Calculated properties

The DFT code (rVV10) gives the coordination polymer {Ca(NH2-pyz)[Pt(CN)₄]}_n a binding energy E_b of adsorbed SO₂ of 71.9 kJ/mol, a binding energy E_b of adsorbed N₂O of 40.3 kJ/mol, a volumetric mass density of 1.49 g/cc and a diameter of the largest free sphere (D_f) of 4.2 Å.

The DFT code (rVV10) gives Ni(aminopyrazine)[Pd(CN)4] at −1.5% strain a binding energy E_b of adsorbed SO₂ of 76.0 kJ/mol, a binding energy E_b of adsorbed CO₂ of 47.2 kJ/mol, a diameter of the largest free sphere (D_f) of 3.8 Å and a pore volume fraction of 47.4 %.